Calculated properties

Q: What does DFT (PBEsol) give for CCr₂MoN₂ (space group Amm2) (at 4 GPa)?
A: The longest N–neighbour distance in the first coordination sphere is 2.105 Å and the relative volume change is -1.046 %.

Q: What does DFT (PBEsol) give for Al₂GaN₃ (space group Immm)?
A: The longest N–neighbour distance in the first coordination sphere is 2.090 Å.

Q: What does DFT (PBEsol) give for ordered Sc₀.₅In₀.₅N (space group Pmm2) (-1.5% biaxial strain in the (001) plane)?
A: The longest N–neighbour distance in the first coordination sphere is 2.328 Å and the εzz (z normal to the (001) plane) is 0.974 %.

Task: estimate the DFT (PBE) result for AlGa₂In₂N₅ (space group C222₁) (-1% uniaxial strain along [010]).
Answer: longest N–neighbour distance in the first coordination sphere 2.159 Å and average strain perpendicular to the loading direction 0.363 %

Task: estimate the DFT (PBE) result for ZrTi3N4 (space group C2/m) (-0.75% uniaxial strain along [001]).
Answer: longest N–neighbour distance in the first coordination sphere 2.231 Å and average strain perpendicular to the loading direction 0.191 %

Q: What does DFT (PBEsol) give for Al₆As₂N₃P (space group Cm) (-3% uniaxial strain along [001])?
A: The longest N–neighbour distance in the first coordination sphere is 2.039 Å and the average strain perpendicular to the loading direction is 0.979 %.

Q: What does DFT (r2SCAN) give for N₆Ta₃VW₂ (space group Pmm2) (+3% biaxial strain in the (001) plane)?
A: The longest N–neighbour distance in the first coordination sphere is 2.267 Å and the εzz (z normal to the (001) plane) is -1.621 %.

Q: What does DFT (PBE) give for Al₃N₂P (space group Cmc2₁)?
A: The longest N–neighbour distance in the first coordination sphere is 1.951 Å.

Task: estimate the DFT (PBEsol) result for CrMoN2 (space group Pmm2) (-0.5% biaxial strain in the (001) plane).
Answer: longest N–neighbour distance in the first coordination sphere 2.112 Å and εzz (z normal to the (001) plane) 0.308 %

Task: estimate the DFT (r2SCAN) result for As₃Ga₅N₂ (space group Imm2) (at 3 GPa).
Answer: longest N–neighbour distance in the first coordination sphere 2.104 Å and relative volume change -2.980 %

Q: What does DFT (PBEsol) give for GeN₄Si₂ (space group P2₁/m) (at 10 GPa)?
A: The longest N–neighbour distance in the first coordination sphere is 1.826 Å and the relative volume change is -4.051 %.

Task: estimate the DFT (LDA) result for β-NOTa (+1.6% biaxial strain in the (010) plane).
Answer: longest N–neighbour distance in the first coordination sphere 2.153 Å and εzz (z normal to the (010) plane) -1.125 %